G₀W₀@r2SCAN predicts that tetragonal pentaniobium trisilicide (I4/mcm) has a G0W0 electron lifetime at 2 eV of 7.6 fs, a G0W0 electron inelastic mean free path at 2 eV of 2.0 nm, a G0W0 electron inelastic mean free path at 5 eV of 0.6 nm, a quasihole lifetime at 2 eV from one-shot GW of 6.9 fs and a hole IMFP at 2 eV (G0W0) of 1.1 nm. G₀W₀@r2SCAN predicts that hexagonal CdIn (P6₃/mmc) has a G0W0 electron lifetime at 2 eV of 9.5 fs, a G0W0 electron inelastic mean free path at 2 eV of 13.6 nm, a G0W0 electron inelastic mean free path at 5 eV of 2.8 nm, a quasihole lifetime at 2 eV from one-shot GW of 6.9 fs and a hole IMFP at 2 eV (G0W0) of 7.5 nm. G₀W₀@r2SCAN gives orthorhombic SSe₂Y (Cmcm) (start: r²SCAN) a G0W0 electron lifetime at 2 eV of 9.8 fs, a G0W0 electron inelastic mean free path at 2 eV of 12.0 nm, a quasihole lifetime at 2 eV from one-shot GW of 15.0 fs, a hole IMFP at 2 eV (G0W0) of 6.1 nm and a G0W0 electron inelastic mean free path at 5 eV of 3.4 nm. G₀W₀@r2SCAN gives rhombohedral RuTi₃V (R3m) (start: r²SCAN) a G0W0 electron lifetime at 2 eV of 5.9 fs, a G0W0 electron inelastic mean free path at 2 eV of 0.8 nm, a quasihole lifetime at 2 eV from one-shot GW of 4.7 fs, a hole IMFP at 2 eV (G0W0) of 0.8 nm and a G0W0 electron inelastic mean free path at 5 eV of 0.5 nm. G₀W₀@r2SCAN gives orthorhombic CuGeTi (Pnma) (start: r²SCAN) a G0W0 electron lifetime at 2 eV of 3.2 fs, a G0W0 electron inelastic mean free path at 2 eV of 0.5 nm, a quasihole lifetime at 2 eV from one-shot GW of 5.9 fs, a hole IMFP at 2 eV (G0W0) of 1.9 nm and a G0W0 electron inelastic mean free path at 5 eV of 0.6 nm. G₀W₀@r2SCAN predicts that L12 Cu3Al (Pm-3m) has a G0W0 electron lifetime at 2 eV of 17.2 fs, a G0W0 electron inelastic mean free path at 2 eV of 15.1 nm, a G0W0 electron inelastic mean free path at 5 eV of 3.9 nm, a quasihole lifetime at 2 eV from one-shot GW of 22.4 fs and a hole IMFP at 2 eV (G0W0) of 6.9 nm. G₀W₀@r2SCAN predicts that Be2GaC (P-3m1) has a G0W0 electron lifetime at 2 eV of 10.7 fs, a G0W0 electron inelastic mean free path at 2 eV of 9.2 nm, a G0W0 electron inelastic mean free path at 5 eV of 2.8 nm, a quasihole lifetime at 2 eV from one-shot GW of 14.7 fs and a hole IMFP at 2 eV (G0W0) of 12.7 nm. G₀W₀@r2SCAN predicts that HgCdZn (I4mm) has a G0W0 electron lifetime at 2 eV of 16.9 fs, a G0W0 electron inelastic mean free path at 2 eV of 25.7 nm, a G0W0 electron inelastic mean free path at 5 eV of 4.9 nm, a quasihole lifetime at 2 eV from one-shot GW of 11.6 fs and a hole IMFP at 2 eV (G0W0) of 15.6 nm. G₀W₀@r2SCAN predicts that Cu5Te4 (P-3m1) (start: r²SCAN) has a G0W0 electron lifetime at 2 eV of 8.3 fs, a G0W0 electron inelastic mean free path at 2 eV of 3.7 nm, a quasihole lifetime at 2 eV from one-shot GW of 4.8 fs, a hole IMFP at 2 eV (G0W0) of 0.8 nm and a G0W0 electron inelastic mean free path at 5 eV of 1.9 nm. G₀W₀@r2SCAN gives orthorhombic MoTa (Imma) a G0W0 electron lifetime at 2 eV of 15.8 fs, a G0W0 electron inelastic mean free path at 2 eV of 9.3 nm, a G0W0 electron inelastic mean free path at 5 eV of 1.0 nm, a quasihole lifetime at 2 eV from one-shot GW of 6.4 fs and a hole IMFP at 2 eV (G0W0) of 2.2 nm. G₀W₀@r2SCAN predicts that orthorhombic Au₂Ta (Cmcm) (start: r²SCAN) has a G0W0 electron lifetime at 2 eV of 3.9 fs, a G0W0 electron inelastic mean free path at 2 eV of 1.7 nm, a quasihole lifetime at 2 eV from one-shot GW of 5.8 fs, a hole IMFP at 2 eV (G0W0) of 2.5 nm and a G0W0 electron inelastic mean free path at 5 eV of 0.7 nm. G₀W₀@r2SCAN predicts that rhombohedral Ag₅AlZn₄ (R3̄m) (start: r²SCAN) has a G0W0 electron lifetime at 2 eV of 24.6 fs, a G0W0 electron inelastic mean free path at 2 eV of 26.5 nm, a quasihole lifetime at 2 eV from one-shot GW of 14.3 fs, a hole IMFP at 2 eV (G0W0) of 15.9 nm and a G0W0 electron inelastic mean free path at 5 eV of 4.5 nm. G₀W₀@r2SCAN predicts that rhombohedral S₄Sc₃ (R3̄m) (start: r²SCAN) has a G0W0 electron lifetime at 2 eV of 2.1 fs, a G0W0 electron inelastic mean free path at 2 eV of 0.4 nm and a G0W0 electron inelastic mean free path at 5 eV of 0.6 nm. G₀W₀@r2SCAN gives rhombohedral N₂ScTi (R3̄m) a G0W0 electron lifetime at 2 eV of 2.5 fs, a G0W0 electron inelastic mean free path at 2 eV of 0.6 nm, a G0W0 electron inelastic mean free path at 5 eV of 0.5 nm, a quasihole lifetime at 2 eV from one-shot GW of 7.1 fs and a hole IMFP at 2 eV (G0W0) of 4.0 nm. G₀W₀@r2SCAN gives tetragonal Ag₆MgY₂ (I4/mmm) (start: r²SCAN) a G0W0 electron lifetime at 2 eV of 5.9 fs, a G0W0 electron inelastic mean free path at 2 eV of 2.3 nm, a quasihole lifetime at 2 eV from one-shot GW of 6.0 fs, a hole IMFP at 2 eV (G0W0) of 3.6 nm and a G0W0 electron inelastic mean free path at 5 eV of 0.8 nm. G₀W₀@r2SCAN gives tetragonal GeTe₃ (P4/mmm) a G0W0 electron lifetime at 2 eV of 10.8 fs, a G0W0 electron inelastic mean free path at 2 eV of 15.8 nm, a G0W0 electron inelastic mean free path at 5 eV of 2.8 nm, a quasihole lifetime at 2 eV from one-shot GW of 9.4 fs and a hole IMFP at 2 eV (G0W0) of 9.2 nm. G₀W₀@r2SCAN gives L12 MgAg3 (Pm-3m) a G0W0 electron lifetime at 2 eV of 10.8 fs, a G0W0 electron inelastic mean free path at 2 eV of 14.2 nm, a G0W0 electron inelastic mean free path at 5 eV of 4.1 nm, a quasihole lifetime at 2 eV from one-shot GW of 9.1 fs and a hole IMFP at 2 eV (G0W0) of 9.7 nm. G₀W₀@r2SCAN predicts that MoB (I41/amd) has a G0W0 electron lifetime at 2 eV of 6.2 fs, a G0W0 electron inelastic mean free path at 2 eV of 2.1 nm, a G0W0 electron inelastic mean free path at 5 eV of 0.9 nm, a quasihole lifetime at 2 eV from one-shot GW of 10.9 fs and a hole IMFP at 2 eV (G0W0) of 5.2 nm. G₀W₀@r2SCAN gives tetragonal BiHf (P4/nmm) a G0W0 electron lifetime at 2 eV of 8.0 fs, a G0W0 electron inelastic mean free path at 2 eV of 3.7 nm, a G0W0 electron inelastic mean free path at 5 eV of 0.9 nm, a quasihole lifetime at 2 eV from one-shot GW of 3.6 fs and a hole IMFP at 2 eV (G0W0) of 2.0 nm. G₀W₀@r2SCAN gives tetragonal AsSc₂Se (P4/mmm) a G0W0 electron lifetime at 2 eV of 2.6 fs, a G0W0 electron inelastic mean free path at 2 eV of 0.6 nm, a G0W0 electron inelastic mean free path at 5 eV of 0.7 nm, a quasihole lifetime at 2 eV from one-shot GW of 16.9 fs and a hole IMFP at 2 eV (G0W0) of 9.1 nm. G₀W₀@r2SCAN gives hexagonal IrMg₂Sn (P6₃/mmc) a G0W0 electron lifetime at 2 eV of 8.2 fs, a G0W0 electron inelastic mean free path at 2 eV of 5.3 nm, a G0W0 electron inelastic mean free path at 5 eV of 2.1 nm, a quasihole lifetime at 2 eV from one-shot GW of 6.3 fs and a hole IMFP at 2 eV (G0W0) of 1.5 nm. G₀W₀@r2SCAN predicts that SrInSn4 (Immm) (start: r²SCAN) has a G0W0 electron lifetime at 2 eV of 10.1 fs, a G0W0 electron inelastic mean free path at 2 eV of 9.4 nm, a quasihole lifetime at 2 eV from one-shot GW of 7.1 fs, a hole IMFP at 2 eV (G0W0) of 4.9 nm and a G0W0 electron inelastic mean free path at 5 eV of 1.5 nm. G₀W₀@r2SCAN predicts that cubic Au₃Sn (Pm3̄m) has a G0W0 electron lifetime at 2 eV of 14.1 fs, a G0W0 electron inelastic mean free path at 2 eV of 17.3 nm, a G0W0 electron inelastic mean free path at 5 eV of 3.6 nm, a quasihole lifetime at 2 eV from one-shot GW of 14.2 fs and a hole IMFP at 2 eV (G0W0) of 5.8 nm. G₀W₀@r2SCAN predicts that tetragonal CoMo₂ (I4/mcm) (start: r²SCAN) has a G0W0 electron lifetime at 2 eV of 6.2 fs, a G0W0 electron inelastic mean free path at 2 eV of 2.0 nm, a quasihole lifetime at 2 eV from one-shot GW of 5.0 fs, a hole IMFP at 2 eV (G0W0) of 1.1 nm and a G0W0 electron inelastic mean free path at 5 eV of 1.0 nm. G₀W₀@r2SCAN gives cubic CN₃Ta₄ (Pm3̄m) a G0W0 electron lifetime at 2 eV of 6.6 fs, a G0W0 electron inelastic mean free path at 2 eV of 3.8 nm, a G0W0 electron inelastic mean free path at 5 eV of 1.5 nm, a quasihole lifetime at 2 eV from one-shot GW of 8.1 fs and a hole IMFP at 2 eV (G0W0) of 7.3 nm. G₀W₀@r2SCAN predicts that D03 Fe₃Ni (start: r²SCAN) has a G0W0 electron lifetime at 2 eV of 3.6 fs, a G0W0 electron inelastic mean free path at 2 eV of 0.9 nm, a quasihole lifetime at 2 eV from one-shot GW of 8.8 fs, a hole IMFP at 2 eV (G0W0) of 1.6 nm, a G0W0 electron inelastic mean free path at 5 eV of 1.0 nm and a ratio of majority-spin to minority-spin electron inelastic mean free paths at 2 eV (G0W0) of 45.8. G₀W₀@r2SCAN gives hexagonal AsLu₂Te (P6₃/mmc) (start: r²SCAN) a G0W0 electron lifetime at 2 eV of 7.3 fs, a G0W0 electron inelastic mean free path at 2 eV of 3.6 nm, a quasihole lifetime at 2 eV from one-shot GW of 22.8 fs, a hole IMFP at 2 eV (G0W0) of 10.8 nm and a G0W0 electron inelastic mean free path at 5 eV of 0.6 nm. G₀W₀@r2SCAN gives cubic MgNTi₃ (Pm3̄m) a G0W0 electron lifetime at 2 eV of 3.1 fs, a G0W0 electron inelastic mean free path at 2 eV of 0.6 nm, a G0W0 electron inelastic mean free path at 5 eV of 0.4 nm, a quasihole lifetime at 2 eV from one-shot GW of 3.5 fs and a hole IMFP at 2 eV (G0W0) of 1.2 nm. G₀W₀@r2SCAN predicts that rhombohedral CNZr₂ (R3̄m) has a G0W0 electron lifetime at 2 eV of 8.9 fs, a G0W0 electron inelastic mean free path at 2 eV of 7.6 nm, a G0W0 electron inelastic mean free path at 5 eV of 1.1 nm, a quasihole lifetime at 2 eV from one-shot GW of 21.3 fs and a hole IMFP at 2 eV (G0W0) of 11.7 nm. G₀W₀@r2SCAN predicts that rhombohedral HgIn (R3̄m) has a G0W0 electron lifetime at 2 eV of 12.9 fs, a G0W0 electron inelastic mean free path at 2 eV of 20.0 nm, a G0W0 electron inelastic mean free path at 5 eV of 3.8 nm, a quasihole lifetime at 2 eV from one-shot GW of 10.1 fs and a hole IMFP at 2 eV (G0W0) of 13.4 nm. G₀W₀@r2SCAN predicts that tetragonal BiIn₄Sn₂ (I4/mmm) (start: r²SCAN) has a G0W0 electron lifetime at 2 eV of 12.1 fs, a G0W0 electron inelastic mean free path at 2 eV of 12.7 nm, a quasihole lifetime at 2 eV from one-shot GW of 9.2 fs, a hole IMFP at 2 eV (G0W0) of 9.3 nm and a G0W0 electron inelastic mean free path at 5 eV of 2.3 nm. G₀W₀@r2SCAN predicts that tetragonal Al₂BaGa₂ (I4/mmm) has a G0W0 electron lifetime at 2 eV of 12.5 fs, a G0W0 electron inelastic mean free path at 2 eV of 9.6 nm, a G0W0 electron inelastic mean free path at 5 eV of 1.9 nm, a quasihole lifetime at 2 eV from one-shot GW of 10.2 fs and a hole IMFP at 2 eV (G0W0) of 5.1 nm.